Simulation summary

Calculations on TaNi4Al3 in R-3m with a search for other structures (r²SCAN, from learned potentials' guesses) yield a ΔE from this crystal to the lowest-energy alternative found by structure search of -16 meV atom⁻¹.